When AlMo2C in R3m is calculated with r²SCAN, the a-axis length is 3.000 Å and the unit cell dimension c is 20.32 Å.

We ran r²SCAN on Se substituting for Po in Ra2CuPoO6 in Fm-3m (1 in 4) and found that its a-axis length is 8.323 Å, its average distance from the dopant site to its 6 nearest neighbors is 1.831 Å and its change in average atomic volume is -1.938 %.

When the Se_S defect in MoK2O3S in P-1 (1 in 4) is calculated with HSE, the a-axis length is 6.229 Å, the lattice constant b is 7.227 Å, the unit cell dimension c is 7.834 Å, the mean shortest interatomic distance from the doping site is 2.370 Å and the change in average atomic volume is 1.352 %.

When the Ga_Hg defect (site 3 of 4) in Hg4MgTe5 in Cm (1 in 12) is calculated with r²SCAN, the a-axis length is 8.095 Å, the lattice constant b is 4.670 Å, the unit cell dimension c is 18.75 Å, the average distance from the dopant site to its 4 nearest neighbors is 2.688 Å and the change in average atomic volume is -0.343 %.

When Y3NiSn5 in P31m is calculated with r²SCAN, the a-axis length is 7.746 Å and the unit cell dimension c is 4.229 Å.

We ran GGA-PBEsol on Co2USi2 in Fmmm and found that its a-axis length is 5.417 Å, its lattice constant b is 5.422 Å and its unit cell dimension c is 9.484 Å.

When the Zn_Sn defect in SnRu2U2 in P4/mbm (1 in 6) is calculated with r²SCAN, the a-axis length is 7.494 Å, the unit cell dimension c is 3.467 Å, the average distance from the dopant site to its 4 nearest neighbors is 2.860 Å and the change in average atomic volume is -0.858 %.

When CoCaSb2 in P4/nmm is calculated with r²SCAN, the a-axis length is 4.331 Å and the unit cell dimension c is 10.01 Å.

We ran GGA-PBEsol on TcCaBa2O6 in I4/m and found that its a-axis length is 5.851 Å, its unit cell dimension c is 8.319 Å, its D_calc is 5.931 g/cc, its average nearest-neighbor distance ⟨dNN⟩ is 2.120 Å and its average distance from Ba to its 12 nearest neighbors is 2.938 Å.

When the Sb_Ge defect (4-fold site) in In4AuBa2Ge3 in C222 (1 in 9) is calculated with r²SCAN, the a-axis length is 7.113 Å, the lattice constant b is 7.128 Å, the unit cell dimension c is 10.79 Å, the average distance from the dopant site to its 4 nearest neighbors is 2.976 Å and the change in average atomic volume is 1.486 %.

When Sc5Sb4Te in I4/mmm is calculated with r²SCAN, the a-axis length is 4.164 Å, the unit cell dimension c is 29.45 Å, the D_calc is 5.459 g/cc, the average nearest-neighbor distance ⟨dNN⟩ is 2.919 Å and the average distance from Sb to its 6 nearest neighbors is 2.940 Å.

When NiCo2Hf3Si3 in P3m1 is calculated with r²SCAN, the a-axis length is 3.936 Å and the unit cell dimension c is 10.82 Å.

We ran r²SCAN on Ta2LiNaS4 in P-3m1 and found that its a-axis length is 3.370 Å and its unit cell dimension c is 13.55 Å.

We ran GGA-PBEsol on the Hg_Ag defect (3-fold site) in BiAg2O3 in Pnn2 (1 in 8) and found that its a-axis length is 6.056 Å, its lattice constant b is 6.238 Å, its unit cell dimension c is 9.750 Å and its change in average atomic volume is 2.304 %.

We ran r²SCAN on Ti substituting for Hf in HfRhCuZn in F-43m (1 in 8) and found that its a-axis length is 6.190 Å, its average distance from the dopant site to its 8 nearest neighbors is 2.602 Å and its change in average atomic volume is -1.110 %.

We ran GGA-PBEsol on the Sc_La defect in orthorhombic lanthanum gallium oxide in Pnma (1 in 8) and found that its a-axis length is 5.495 Å, its lattice constant b is 7.739 Å, its unit cell dimension c is 5.453 Å, its average distance from the dopant site to its 8 nearest neighbors is 2.399 Å and its change in average atomic volume is -1.252 %.

When the Au_Pb defect in beta-plumbic oxide in P4_2/mnm (1 in 8) is calculated with r²SCAN, the a-axis length is 4.975 Å, the unit cell dimension c is 3.379 Å, the average distance from the dopant site to its 6 nearest neighbors is 2.053 Å and the change in average atomic volume is -1.161 %.

We ran r²SCAN on Sc3GeS2 in P-3m1 and found that its a-axis length is 3.761 Å, its unit cell dimension c is 9.264 Å, its D_calc is 3.975 g/cc, its average nearest-neighbor distance ⟨dNN⟩ is 2.648 Å and its average distance from Ge to its 6 nearest neighbors is 2.665 Å.

When C substituting for B in Sc2NbB6 in P6/mmm (5.56% C) is calculated with r²SCAN, the a-axis length is 5.355 Å, the unit cell dimension c is 3.458 Å, the average distance from the dopant site to its 3 nearest neighbors is 1.736 Å and the change in average atomic volume is -1.077 %.

We ran r²SCAN on Sc6Se2S3 in C2/m and found that its a-axis length is 6.407 Å, its lattice constant b is 11.09 Å, its unit cell dimension c is 6.501 Å, its D_calc is 3.992 g/cc, its average nearest-neighbor distance ⟨dNN⟩ is 2.574 Å and its ∠(a, c) of the conventional cell is 109.4 °.

When CeCsS2 in R-3m is calculated with GGA-PBEsol, the a-axis length is 4.180 Å, the unit cell dimension c is 23.81 Å, the D_calc is 4.662 g/cc, the average nearest-neighbor distance ⟨dNN⟩ is 2.990 Å and the shortest interatomic distance d_min is 2.831 Å. As measured, CeCsS2 (R-3m) has a = 4.262, c = 23.99 Å (α-NaFeO2 type, X-ray diffraction).

When Bi2GaIn6 in C2/m is calculated with r²SCAN, the a-axis length is 11.15 Å, the lattice constant b is 5.583 Å, the unit cell dimension c is 9.613 Å, the D_calc is 7.901 g/cc, the average nearest-neighbor distance ⟨dNN⟩ is 3.118 Å and the ∠(a, c) of the conventional cell is 124.3 °.

We ran GGA-PBEsol on the Gd_Y defect in RhYSr3O6 in R-3c (1 in 4) and found that its a-axis length is 9.700 Å, its unit cell dimension c is 11.27 Å, its average distance from the dopant site to its 6 nearest neighbors is 2.289 Å and its change in average atomic volume is 0.258 %.

When Cu4CaAs2 in R-3m is calculated with r²SCAN, the a-axis length is 4.120 Å and the unit cell dimension c is 22.65 Å.

We ran r²SCAN on Al2Ga3N3As2 in Cm and found that its a-axis length is 18.05 Å, its lattice constant b is 3.482 Å, its unit cell dimension c is 4.906 Å, its D_calc is 5.079 g/cc, its average nearest-neighbor distance ⟨dNN⟩ is 2.042 Å and its ∠(a, c) of the conventional cell is 105.1 °.

We ran r²SCAN on Pd2Mo in R-3m and found that its a-axis length is 2.775 Å, its unit cell dimension c is 20.39 Å, its D_calc is 11.31 g/cc, its average nearest-neighbor distance ⟨dNN⟩ is 2.741 Å and its shortest interatomic distance d_min is 2.741 Å.

When In4PAsSb2 in Amm2 is calculated with r²SCAN, the a-axis length is 4.441 Å, the lattice constant b is 8.883 Å, the unit cell dimension c is 12.59 Å, the D_calc is 5.409 g/cc, the average nearest-neighbor distance ⟨dNN⟩ is 2.672 Å and the average distance from Sb to its 4 nearest neighbors is 2.800 Å.

We ran r²SCAN on Sn2In3Mg in Cmmm and found that its a-axis length is 4.430 Å, its lattice constant b is 14.38 Å, its unit cell dimension c is 4.808 Å, its D_calc is 6.573 g/cc, its average nearest-neighbor distance ⟨dNN⟩ is 3.208 Å and its shortest interatomic distance d_min is 3.202 Å.

When the Ni_Al defect in AlTi4C3 in P6_3/mmc (16.7% Ni) is calculated with r²SCAN, the a-axis length is 3.066 Å, the unit cell dimension c is 23.52 Å, the average distance from the dopant site to its 12 nearest neighbors is 2.956 Å and the change in average atomic volume is -0.696 %.

When the Se_S defect (next to 1 Mo and 2 W) in a sheet of MoWS2Te2 (1 in 12) is calculated with r²SCAN, the a-axis length is 3.372 Å, the lattice constant b is 5.843 Å, the height difference Δz between the highest and lowest atoms is 3.541 Å, the average distance from the dopant site to its 3 nearest neighbors is 2.568 Å and the areal strain based on area per atom is 0.345 %.

When Cr4NiGaS8 in I-4m2 is calculated with GGA-PBEsol, the a-axis length is 6.874 Å and the unit cell dimension c is 9.724 Å.

When Y2Pt4Ga3Si in C222 is calculated with r²SCAN, the a-axis length is 5.861 Å, the lattice constant b is 5.862 Å and the unit cell dimension c is 10.46 Å.